{"formula": "AlCuNiRh", "sg": "Pmmm", "xc": "hybrid DFT (HSE06)", "remark": "doubtful: it includes the strain energy of another functional's geometry", "formation enthalpy [eV atom⁻¹]": -0.56}